Calculated properties

orthorhombic AlLa3O6 [Cmc2_1] by r2SCAN meta-GGA => elastic tensor component C44 51.4 GPa, elastic tensor component C55 45.0 GPa, elastic tensor component C66 35.0 GPa
tetragonal WO3 [P4/ncc], p-type carriers by HSE06+SOC => Seebeck coefficient at 900 K and a carrier concentration of 1e+18 cm⁻³ 890 uV/K, Seebeck coefficient at 900 K and a carrier concentration of 1e+19 cm⁻³ 692 uV/K, Seebeck coefficient at 900 K and a carrier concentration of 1e+20 cm⁻³ 494 uV/K, Seebeck coefficient at 900 K and a carrier concentration of 1e+21 cm⁻³ 295 uV/K
CoPtO2 [R-3m] by r2SCAN meta-GGA => E_form -1.08 eV/atom
tetragonal Pt4Zr2HfSb4 [I-42m] by r2SCAN+SOC (remark: The undoped crystal's own electrons and holes change the coefficient by 10 μV/K or more up to 10¹⁸ per cm³ at 900 K, and the second set's often at heavier doping and lower temperature too. Those values hang on the gap, and on giving electrons and holes the same relaxation time. HSE06 gives these bands a gap of 1.15 eV) => undoped Seebeck coefficient at 600 K -197 uV/K, undoped Seebeck coefficient at 900 K -114 uV/K
orthorhombic Cr2MoSi6 [C222], electron transport by r2SCAN+SOC (remark: The undoped crystal's own electrons and holes change the coefficient by 10 μV/K or more up to 10¹⁹ per cm³ at 600 K and up to 10²⁰ at 900 K, and the second set's often at heavier doping and lower temperature too. Those values, of which some even have their sign reversed, hang on the gap, and on giving electrons and holes the same relaxation time. HSE06 gives these bands a gap of 1.10 eV) => Seebeck coefficient at 300 K and a carrier concentration of 1e+18 cm⁻³ -550 uV/K, Seebeck coefficient at 300 K and a carrier concentration of 1e+19 cm⁻³ -354 uV/K, Seebeck coefficient at 300 K and a carrier concentration of 1e+20 cm⁻³ -175 uV/K, Seebeck coefficient at 300 K and a carrier concentration of 1e+21 cm⁻³ -60 uV/K
chalcopyrite ZnSiAs2 by r2SCAN meta-GGA => hole effective mass in the Fröhlich model 0.27 m₀, electron Fröhlich mass 0.40 m₀
tetragonal ZnCu2O4 [I4_1/amd] by r2SCAN meta-GGA => Cu RMS displacement per axis at 298 K 0.076 Å, Zn RMS displacement per axis at 298 K 0.087 Å, O RMS displacement per axis at 298 K 0.088 Å
Heusler InCu2Y [Fm-3m] by r2SCAN meta-GGA => dimensionless electron–phonon coupling (EPC) strength λ 0.36, percentage of the electron-phonon coupling constant λ from the three lowest branches 51 %, superconducting critical temperature Tc 0.00 K, anisotropic superconducting transition temperature 0.00 K, electronic heat capacity coefficient renormalised by electron-phonon coupling 4.5 mJ/(K² mol of formula units), D(EF) including both spins 0.35 per eV per atom